DFT results

According to r2SCAN+rVV10, the etch step (*Ge)2SiCl2 + Cl(g) → (*Ge)SiCl3 + *Ge• (Cl• breaking the Si-Ge back bond, from the Si side; once the site has reacted with 1 Cl2; Ge in place of two of the site's Si neighbours) on Si(100)(2×1)-Cl, one Cl atop each dimer atom (cell area 1.18 nm²) (remark: includes the strain of a crowded layer; without the halogen atom's spin-orbit coupling) has a zero-point correction to the adsorption energy before reaction of 0.01 eV.

According to r2SCAN+rVV10, the reaction SiHCl3(g) → SiCl3* + H* (dissociative adsorption; SiCl3 goes to the C atom and H to the Si atom) at an atom of a step's edge and the lower terrace's nearest (bare Si and bare C) on H-covered 4H-SiC(000$\bar{1}$) with bilayer steps, apart from the reacting sites (surface supercell of 2.62 nm²) has a zero-point correction to the adsorption energy before reaction of 0.00 eV and a zero-point correction to the reaction energy (from the separated reactants to the product) of 0.04 eV.

At the r2SCAN+rVV10 level, the etch step (*N)2SiF2 + H2O(g) → (*N)SiF2(OH) + *NH (H2O breaking the Si-N back bond; once the site has reacted with 1 HF; the site also has a dative bond to *NH) on amorphous Si$_{3}$N$_{4}$ with NH$_{2}$ and NH surface densities of 4.3 and 4.3 nm⁻² (at the Si that starts bonded to F at 1.64, F at 1.68, N at 1.86, N at 1.96 and N at 1.97 Å, whose 1.96 Å bond breaks, 1.16 nm² cell) (remark: one patch of a glass that a learned potential made; one site of one small amorphous model; the surface is metastable, as it has a lower form) shows a zero-point correction to the adsorption energy before reaction of 0.08 eV.